fluorinated (001)-oriented m-HfO2 slab with 7.6 bridge-bonded F atoms per nm², O atom (bonded to O and 2 Hf of the surface) of adsorbed atomic O, surface coverage 0.95 nm⁻²; r²SCAN ΔSCF on r²SCAN+rVV10 geometries (remark: not checked against measurements; one of several forms of this termination; the surface is metastable, as it has a lower form); initial-state part of the O 1s shift (relative to O bonded to 2 H in gaseous H2O): 2.25 eV
dissociation of adsorbed Ti(CH3)Cl3 into adsorbed Ti(CH3)Cl2 and adsorbed Cl on the Si-terminated (021) surface of C49-TiSi2 (indexed with a < c < b); harmonic transition-state theory on optB88-vdW//rev-vdW-DF2 (remark: the same calculation in rev-vdW-DF2 missed its lab check on barriers; an adsorbed state has a lower form, perhaps behind a barrier; DFT didn't follow the whole path); log10 of the forward rate constant in s⁻¹ (200 °C): 10.8; log10 of the forward rate constant in s⁻¹ (300 °C): 11.0; log10 of the forward rate constant in s⁻¹ (400 °C): 11.2
bare tetragonal SrTiO3(001), TiO2-ended, ordered monolayer of the thiol C10H5F17S (R-SH → RS* + H*, R = 1H,1H,2H,2H-perfluorodecyl, H* on a surface anion), 3.3 molecules per nm², 1 per cell; rev-vdW-DF2 (remark: this kind of calculation missed its lab check); monolayer thickness (from the uncoated surface's top atom to the molecules', not counting H): 13.2 Å
gaseous NbCl5(OH2), name: aquapentachloroniobium; binary-encounter-Bethe (BEB) theory on G0W0 levels//ωB97X-D3(BJ) (remark: not checked against measurements); total electron-impact ionization cross section at 12 eV: 0.431 Å²; total electron-impact ionization cross section at 15 eV: 3.59 Å²; total electron-impact ionization cross section at 20 eV: 9.56 Å²; total electron-impact ionization cross section at 30 eV: 17.3 Å²; total electron-impact ionization cross section at 50 eV: 23.3 Å²; total electron-impact ionization cross section at 70 eV: 24.3 Å²
a shorted capacitor of wurtzite Al0.67Sc0.33N (0001) between Mo(110) electrodes, 8 cation planes thick, ordered alloy with zigzag chains of the rarer cation, bcc Mo strained to fit the film, abrupt single-domain model, with Ru in place of the metal of the electrode's first plane at its top interface, polarized away from the top interface; PBEsol on r²SCAN+rVV10 geometries (remark: the same calculation in HSE06 missed its lab check; an electrode reconstructed); electron barrier (interface that the polarization points away from): 1.29 eV; electron barrier (interface that the polarization points toward): 1.09 eV; hole barrier (interface that the polarization points away from): 1.47 eV; hole barrier (interface that the polarization points toward): 1.67 eV
dissociation of adsorbed Ni(CH3N(CH3)CH2CHN(CH3)CH3) into Ni* and CH3N(CH3)CH2CHN(CH3)CH3* on Ni(111); optB88-vdW//rev-vdW-DF2 (remark: the same calculation in rev-vdW-DF2 missed its lab check); activation barrier from the adsorbed reactant: 0.99 eV
O interstitial near the amorphous La2O3/amorphous SiO2 interface, 2.0 Å into the amorphous SiO2 from interface 1, bonded to 1 La + 1 O + 1 Si at charge 0, bonded to 2 Si at charge -2; HISS (remark: one site in one model; a metastable level in HSE06; includes a wider rearrangement of the stack; the defect moves or rebonds away from this site; its depth differs with its charge; the same calculation in HSE06 missed its lab check); transition level above valence band of amorphous La2O3 (-1/-2): 0.34 eV
diamond (C), Ge_C–N_C, Cs-symmetric defect, net charge 0; r²SCAN; mean distance from N to 2 C neighbours (for the defect's N): 1.426 Å; net spin moment: 1 μB
wurtzite BeO in P63mc, Pt on Be's site; DD-RSH-CAM; distance from the Pt atom to its nearest neighbour, O (charge +3): 1.85 Å; displacement of the Pt atom from the lattice site (charge +3): 0.28 Å; distance from the Pt atom to its nearest neighbour, O (charge +2): 1.91 Å; displacement of the Pt atom from the lattice site (charge +2): 0.50 Å; distance from the Pt atom to its nearest neighbour, O (charge +1): 1.96 Å; displacement of the Pt atom from the lattice site (charge +1): 0.29 Å
amorphous InGaZnO_x (In/Ga/Zn molar ratio 3/1/1), Zn atom (bonded to 4 O; 3.86 Å from the defect) at an O vacancy holding one H (charge +1; as H on metal; the missing O was bonded to 2 In and 2 Zn; nearest metals Zn at 1.9 Å, Zn at 1.9 Å, In at 2.1 Å, In at 2.5 Å and Zn at 3.7 Å); HSE06 on r²SCAN geometries (remark: such values missed their lab check; a learned potential made the glass); quadrupole coupling C_Q of ⁶⁷Zn: 20.7 MHz
amorphous InGaZnO4 quenched at 3 K/ps, Zn atom (bonded to 4 O; 3.24 Å from the defect) at an O vacancy holding one H (charge -1; as H on metal; the missing O was bonded to 1 In, 1 Ga and 2 Zn; nearest metals Zn at 1.3 Å, Ga at 1.9 Å, Zn at 1.9 Å, In at 2.6 Å and Ga at 3.2 Å); HSE06 on r²SCAN geometries (remark: such values missed their lab check; a learned potential made the glass; it may ionize in a larger cell; metals trap two of the electrons, and in HSE06 such forms are almost never as stable as charge +1); quadrupole coupling C_Q of ⁶⁷Zn: -27.9 MHz
Ni(CH3N(CH2)CH2CH2N(CH3)CH3)(ads) on Ni2Al3(10-11) with outermost Al layer; r²SCAN+rVV10//rev-vdW-DF2 (remark: the same calculation in rev-vdW-DF2 missed its lab check); formation energy (against Ni(s), CH4(g), NH3(g) and H2(g)): 4.72 eV
the reactant complex of the gas-phase reaction Hf(CH3O)3Cp + cyclo[NHSiH2NHSiH2] → Hf(NHSiH2NHSiH2OCH3)(CH3O)2Cp, singlet; second reactant: a molecular model of a silazane ring of two Si; surface modeled: silicon nitride; ωB97M-V//ωB97X-D3(BJ) (remark: not checked against measurements; a structure keeps a stray imaginary mode); enthalpy at 298 K relative to the separated reactants: -29.9 kJ/mol
GaN(10-10), with one NH2 on each top Ga and one H on each top N, band of the Si-N stretch of NH bonded to Ga and Si (mixed with the skeletal bend at Si bonded to three C and N; one mode per cell) at the reacting site after the step N-H* + SiMe3(NMe2) → N-SiMe3* + HNMe2, 1.0 nm² cell; PBEsol (remark: another conformer than in r2SCAN+rVV10; the product may have lower forms); harmonic wavenumber: 880 cm-1
the reaction Al(CH3CH(CH2)CH3)* + H* → Al* + CH3CH(CH3)CH3* on Al-terminated NiAl(100); r²SCAN+rVV10//rev-vdW-DF2 (remark: this method puts whole depositions too far uphill); reaction energy (each species adsorbed separately): 0.28 eV
bixbyite In2O3, Se_O center, net magnetization 0 μB (q = +4), 1 μB (q = +3); HISS (remark: it has rearranged away from the named sites; one charge is never the lowest (negative U); such values missed their lab check); vertical photoionization energy (electron release from charge +3): 3.36 eV
V_Si(H)_2 complex in the near-interface region of Si4O5N2 on Si(001), d_int = 3.4 Å (in Si, from interface #1); HSE06 (remark: one site in one model; one charge is only metastable; this method missed its lab check); transition level above valence band of Si (+2/+1): -0.22 eV; transition level above valence band of Si (+1/0): -0.13 eV; transition level above valence band of Si (-1/-2): 1.33 eV
γ-InSe (R3m) doped with Zn on 6.25% of the In sites (1.1×10²¹ cm⁻³), 3D bulk layered phase, charge-neutral ordered dopants, site bonded to 3 Se and 1 In, lower half of its layer along z, undoped r2SCAN+rVV10 cell, 3m dopant site, no spin-orbit; LAK on r²SCAN+rVV10 geometries (remark: not checked against measurements; another form is close in energy, and other methods may prefer it); Fermi level below the valence band edge (undoped host with as many holes in rigid bands): 0.462 eV; density of states at the Fermi level (undoped host with as many holes in rigid bands): 4.1e+21 per eV per cm³
single He atom inserted into amorphous Ti42Si8N50, average over structural realizations; r²SCAN (remark: not checked against measurements; a cell of the glass isn't fully settled; a most stable site has a host atom moved to another place, and a lower one may have been missed; a learned potential made the glass); zero-point correction to the solution energy at the most stable site (from He gas): 0.05 eV
OH-terminated 4H-SiC(0001), one OH per outermost Si atom, ordered monolayer of the aminosilane C15H33NSi (O-H* + R-SiMe2(NMe2) → O-SiMe2R* + HNMe2, R = undec-10-enyl), grafting density 2.04 molecules/nm², 1 per simulation cell; BEEF-vdW on rev-vdW-DF2 geometries (remark: this kind of calculation missed its lab check; on the hexagonally stacked one of this polytype's two terraces; such changes were mostly too negative; the uncoated slab has two close forms, which differ in work function; the reference surface relaxed to a lower form); change in work function on coating (the step in the vacuum level, with no band bending): -0.29 eV
Q³ α-cristobalite SiO2(101) surface (4.9 SiOH nm⁻²), band of the Si-O stretch of OH bonded to Si (mixed with the motion of the slab's own bonds; the higher in wavenumber of 2 such; 2 modes per cell) at the reacting site after the step O-SiMe3* + HfCl4 → O-HfCl3* + SiMe3Cl (earlier: SiMe3(NMe2) binds at O-H and loses NMe2 as HNMe2), slab model with a cell area of 1.6 nm²; PBEsol (remark: such values missed their lab check in r2SCAN+rVV10; the product may have lower forms); harmonic wavenumber (intensity-weighted mean): 969 cm-1
the gas-phase protolysis Sc(CH3O)2Cl + CH3OH → Sc(CH3O)3 + HCl; collision-limit rate theory on CCSD(T)//ωB97X-D3(BJ) (remark: the same calculation in ωB97M-V missed its lab check on rates; no saddle was found, and the real rate may be far lower); log10 of an upper bound on the rate constant in cm³ molecule⁻¹ s⁻¹ (100 °C, high-pressure limit): -15.8; log10 of an upper bound on the rate constant in cm³ molecule⁻¹ s⁻¹ (200 °C, high-pressure limit): -14.6; log10 of an upper bound on the rate constant in cm³ molecule⁻¹ s⁻¹ (300 °C, high-pressure limit): -13.8; log10 of an upper bound on the rate constant in cm³ molecule⁻¹ s⁻¹ (400 °C, high-pressure limit): -13.2
pristine (101) facet of anatase TiO2, Si atom (in ClH2Si; bonded to 2 H and Cl, and to O of the surface) of reacted SiH2Cl2 (split into ClH2Si (on O and Ti) and Cl (on Ti)), surface coverage 0.86 nm⁻²; PBEsol ΔSCF on r²SCAN+rVV10 geometries (remark: not checked against measurements; other products may be lower); core-level Si 2p3/2 binding-energy shift (relative to Si bonded to 2 H and 2 Cl in gaseous SiH2Cl2): -1.66 eV
single fluorine atom on the (100) face of gold; r²SCAN+rVV10 (remark: not checked against measurements); adsorption energy from the free atom (negative if bound): -3.123 eV